Calculated properties

- rock salt ZnO with Al on 8.33% of the cation sites and compensating vacancies on 4.17% of the cation sites, stress-free, one quasi-random Zn42Al4O48 cell: r2SCAN+rVV10 V per cation 18.91 Å3
- tetragonal polymorph of Hf0.5Zr0.5O2 (P42/nmc) with 6.25% of its cation sites taken by Si and 6.25% by Ce, stress-free, one quasi-random Hf14Zr14Si2Ce2O64 cell: r2SCAN+rVV10 (remark: the tetragonal cell is distorted, and is tetragonal only on average) V per cation 33.80 Å3
- polar orthorhombic (Pca21) HfO2 with Lu on 6.25% of the cation sites and compensating vacancies on 1.56% of the O sites, (111) film at -2% biaxial strain, one quasi-random Hf30Lu2O63 cell, lowest unconstrained path found for polarization reversal in 32 formula units: r2SCAN+rVV10 transition-state cell volume normalised by the number of cation sites 33.16 Å3, calculated energy band gap (at the transition state) 4.33 eV
- polar orthorhombic (Pca21) Hf0.5Zr0.5O2 with Ba on 6.25% of the cation sites and compensating vacancies on 3.12% of the O sites, clamped to the polar phase's (111) plane at -2% biaxial strain, in its own lowest orientation, one quasi-random Hf15Zr15Ba2O62 cell: r2SCAN+rVV10 V per cation 33.35 Å3, in-plane film stress, averaged over the two in-plane directions (tensile > 0) -7.9 GPa
- polar orthorhombic (Pca21) HfO2 with S on 1.56% of the anion sites, stress-free, Hf32O63S cell, uniform polarization reversal with the polar and spacer layers swapping roles: r2SCAN+rVV10 transition-state cell volume normalised by the number of cation sites 35.38 Å3, calculated energy band gap (at the transition state) 4.51 eV
- Zn+W co-substituted GaN in the zinc blende structure (cation site fractions: Zn 6.25%, W 2.08%), stress-free, one quasi-random Ga44Zn3WN48 cell: r2SCAN+rVV10 V per cation 22.82 Å3
- wz-Al0.75Sc0.25N with O impurities on 6.25% of anion lattice sites, compensated by vacancies on 2.08% of cation lattice sites, (0001) film at -3% biaxial strain, one quasi-random Al35Sc12N45O3 cell, uniform polarization reversal through the layered hexagonal structure: r2SCAN+rVV10 transition-state cell volume normalised by the number of cation sites 19.71 Å3, lattice parameter ratio c/a of the transition-state structure 1.492, calculated energy band gap (at the transition state) 2.41 eV
- polar orthorhombic (Pca21) ZrO2 with N on 3.12% of the anion sites and compensating vacancies on 1.56% of the O sites, (111) film at -2% biaxial strain, Zr32O61N2 cell, lowest unconstrained path found for polarization reversal in 32 formula units: r2SCAN+rVV10 transition-state cell volume normalised by the number of cation sites 33.47 Å3, calculated energy band gap (at the transition state) 3.80 eV
- polar orthorhombic (Pca21) HfO2 with Al on 12.5% of the cation sites and compensating vacancies on 3.12% of the O sites, (111) film at -2% biaxial strain, one quasi-random Hf28Al4O62 cell, uniform polarization reversal with the polar and spacer layers swapping roles: r2SCAN+rVV10 (remark: a more distorted form of the stress-free polar phase is lower) transition-state cell volume normalised by the number of cation sites 32.31 Å3, calculated energy band gap (at the transition state) 4.52 eV
- non-polar orthorhombic (Pbcn) Hf0.5Zr0.5O2 with Al on 6.25% of the cation sites and Ta on 6.25% of the cation sites, clamped to the polar phase's (001) plane at 0% biaxial strain, in its own lowest orientation, one quasi-random Hf14Zr14Al2Ta2O64 cell: r2SCAN+rVV10 V per cation 36.42 Å3, in-plane film stress, averaged over the two in-plane directions (tensile > 0) 6.5 GPa
- layered hexagonal (held flat) GaN with Mg on 12.5% of the cation sites and W on 4.17% of the cation sites, stress-free, one quasi-random Ga40Mg6W2N48 cell: r2SCAN+rVV10 V per cation 22.45 Å3, axial ratio 1.389
- AlN in the flat-layer P6_3/mmc-type hexagonal structure (planarity imposed), with Mg on 8.33% and V on 4.17% of cation sites, stress-free, one quasi-random Al42Mg4V2N48 cell: r2SCAN+rVV10 V per cation 19.73 Å3, axial ratio 1.255
- polar orthorhombic (Pca21) Hf0.5Zr0.5O2 with Zn on 3.12% of the cation sites and compensating vacancies on 1.56% of the O sites, clamped to the polar phase's (001) plane at -2% biaxial strain, in its own lowest orientation, one quasi-random Zr16Hf15ZnO63 cell: r2SCAN+rVV10 V per cation 33.40 Å3, in-plane film stress, averaged over the two in-plane directions (tensile > 0) -1.3 GPa
- Zn and Si co-doped wurtzite Al0.67Sc0.33N (4.17% and 4.17% of cation sites, respectively), stress-free, one quasi-random Al28Sc16Si2Zn2N48 cell, lowest unconstrained path found for polarization reversal in 48 formula units: r2SCAN+rVV10 transition-state cell volume normalised by the number of cation sites 23.28 Å3, lattice parameter ratio c/a of the transition-state structure 1.527, calculated energy band gap (at the transition state) 3.15 eV
- antipolar orthorhombic (Pbca) Hf0.5Zr0.5O2 doped with 12.5 cat.% Sc, charge-compensated by oxygen vacancies on 3.12% of the O sites, clamped to the polar phase's (001) plane at 0% biaxial strain, in its own lowest orientation, one quasi-random Hf14Zr14Sc4O62 cell: r2SCAN+rVV10 V per cation 33.41 Å3, in-plane film stress, averaged over the two in-plane directions (tensile > 0) 1.7 GPa
- wurtzite Al0.75Sc0.25N with silicon substituted on 6.25% of cation sites and a compensating cation-vacancy concentration of 2.08% of cation sites, (0001) film at -1% biaxial strain, one quasi-random Al32Sc12Si3N48 cell, lowest unconstrained path found for polarization reversal in 48 formula units: r2SCAN+rVV10 transition-state cell volume normalised by the number of cation sites 22.56 Å3, lattice parameter ratio c/a of the transition-state structure 1.620, calculated energy band gap (at the transition state) 3.25 eV
- o-ZrO2 (Pca21) with 6.25 cation % Al filled layer by layer into adjacent cation planes stacked along [001] and compensating vacancies at 1.56% of the O positions, stress-free, Zr30Al2O63 cell, uniform polarization reversal with the polar and spacer layers swapping roles: r2SCAN+rVV10 transition-state cell volume normalised by the number of cation sites 33.78 Å3, calculated energy band gap (at the transition state) 4.31 eV
- polar orthorhombic (Pca21) ZrO2 with Mg on 6.25% of the cation sites and compensating vacancies on 3.12% of the O sites, (111) film at 0% biaxial strain, one quasi-random Zr30Mg2O62 cell, uniform polarization reversal with oxygen crossing the cation planes, through Pbcm: r2SCAN+rVV10 transition-state cell volume normalised by the number of cation sites 33.29 Å3, calculated energy band gap (at the transition state) 3.51 eV
- antipolar orthorhombic (Pbca) HfO2 doped with 12.5 cat.% Sc, charge-compensated by oxygen vacancies on 3.12% of the O sites, clamped to the polar phase's (001) plane at +2% biaxial strain, in its own lowest orientation, one quasi-random Hf28Sc4O62 cell: r2SCAN+rVV10 V per cation 33.59 Å3, in-plane film stress, averaged over the two in-plane directions (tensile > 0) 6.5 GPa
- wurtzite-phase ZnO in which selenium occupies 8.33% of the anion positions, stress-free, Zn48O44Se4 cell, uniform polarization reversal through the layered hexagonal structure: r2SCAN+rVV10 transition-state cell volume normalised by the number of cation sites 24.11 Å3, lattice parameter ratio c/a of the transition-state structure 1.352, calculated energy band gap (at the transition state) 1.31 eV
- polar o-Hf0.5Zr0.5O2 co-doped on the cation sublattice with Sr (3.12%) and W (3.12%), stress-free, one quasi-random Hf15Zr15SrWO64 cell, lowest unconstrained path found for polarization reversal in 32 formula units: r2SCAN+rVV10 transition-state cell volume normalised by the number of cation sites 33.68 Å3, calculated energy band gap (at the transition state) 3.29 eV
- wurtzite Al0.75Sc0.25N with 4.17% Hf on the cation sublattice and 4.17% C on the anion sublattice, stress-free, one quasi-random Al34Sc12Hf2C2N46 cell, uniform polarization reversal through the layered hexagonal structure: r2SCAN+rVV10 transition-state cell volume normalised by the number of cation sites 21.81 Å3, lattice parameter ratio c/a of the transition-state structure 1.285, calculated energy band gap (at the transition state) 1.78 eV
- Ca and Zr co-doped wurtzite AlN (16.7% and 16.7% of cation sites, respectively), (0001) film at -3% biaxial strain, one quasi-random Al32Ca8Zr8N48 cell, lowest unconstrained path found for polarization reversal in 48 formula units: r2SCAN+rVV10 transition-state cell volume normalised by the number of cation sites 24.08 Å3, lattice parameter ratio c/a of the transition-state structure 1.687, calculated energy band gap (at the transition state) 2.42 eV
- polar o-Hf0.5Zr0.5O2 co-doped on the cation sublattice with Al (12.5%) and Mo (6.25%), stress-free, one quasi-random Hf13Zr13Al4Mo2O64 cell, uniform polarization reversal with the polar and spacer layers swapping roles: r2SCAN+rVV10 (remark: another path to the same state is lower) transition-state cell volume normalised by the number of cation sites 34.23 Å3, calculated energy band gap (at the transition state) 2.31 eV
- wurtzite Zn0.67Mg0.33O with cerium substituted on 2.08% of cation sites and a compensating cation-vacancy concentration of 2.08% of cation sites, stress-free, one quasi-random Zn30Mg16CeO48 cell, lowest unconstrained path found for polarization reversal in 48 formula units: r2SCAN+rVV10 transition-state cell volume normalised by the number of cation sites 22.76 Å3, lattice parameter ratio c/a of the transition-state structure 1.324, calculated energy band gap (at the transition state) 1.31 eV
- B1-phase Zn0.67Mg0.33O with La occupying 8.33% of the cation sites and 4.17% of the cation sites vacant for charge compensation, stress-free, one quasi-random Zn26Mg16La4O48 cell: r2SCAN+rVV10 V per cation 20.50 Å3
- polar o-ZrO2 co-doped on the cation sublattice with La (6.25%) and Ta (6.25%), clamped to the polar phase's (001) plane at 0% biaxial strain, in its own lowest orientation, one quasi-random Zr28La2Ta2O64 cell: r2SCAN+rVV10 V per cation 34.48 Å3, in-plane film stress, averaged over the two in-plane directions (tensile > 0) 0.0 GPa
- wurtzite GaN with Lu on 33.3% of the cation sites, (0001) film at +3% biaxial strain, one quasi-random Ga32Lu16N48 cell, uniform polarization reversal through the layered hexagonal structure: r2SCAN+rVV10 transition-state cell volume normalised by the number of cation sites 24.70 Å3, lattice parameter ratio c/a of the transition-state structure 1.379, calculated energy band gap (at the transition state) 1.58 eV
- antipolar orthorhombic (Pbca) Hf0.5Zr0.5O2 doped with 18.8 cat.% Tm, charge-compensated by oxygen vacancies on 4.69% of the O sites, stress-free, one quasi-random Hf13Zr13Tm6O61 cell: r2SCAN+rVV10 (remark: a more distorted form of the stress-free antipolar phase is lower) V per cation 34.09 Å3
- Ga and Gd co-doped wurtzite AlN (4.17% and 4.17% of cation sites, respectively), stress-free, one quasi-random Al44Ga2Gd2N48 cell, lowest unconstrained path found for polarization reversal in 48 formula units: r2SCAN+rVV10 (remark: 4f levels left out) transition-state cell volume normalised by the number of cation sites 21.80 Å3, lattice parameter ratio c/a of the transition-state structure 1.606, calculated energy band gap (at the transition state) 3.86 eV
- orthorhombic antipolar ZrO2 (space group No. 61, Pbca) containing tin on 6.25% of its cation sites, clamped to the polar phase's (111) plane at 0% biaxial strain, in its own lowest orientation, one quasi-random Zr30Sn2O64 cell: r2SCAN+rVV10 V per cation 33.71 Å3, in-plane film stress, averaged over the two in-plane directions (tensile > 0) 1.3 GPa
- N,H-codoped polar orthorhombic ZrO2 (Pca2_1) with N on 3.12% and H on 3.12% of the anion sites, stress-free, Zr32O60N2H2 cell, lowest unconstrained path found for polarization reversal in 32 formula units: r2SCAN+rVV10 transition-state cell volume normalised by the number of cation sites 33.92 Å3, calculated energy band gap (at the transition state) 4.02 eV